DFT results

At the PBE0 level, 2H-CuAlO2 (P63/mmc, #194) shows a calculated band gap of 4.28 eV.

At the HSE level, tetragonal Ba2MgS2Cl2 (I4/mmm, #139) shows a calculated band gap of 3.52 eV.

At the HSE level, SrPbZnO2ICl (Cm) shows a calculated band gap of 3.62 eV.

According to r²SCAN+D3(BJ)-ATM, rhombohedral CaCuF6 (R-3, #148) (biaxial ε_∥ = -0.8%, (0001) plane) has a calculated band gap of 0.00 eV.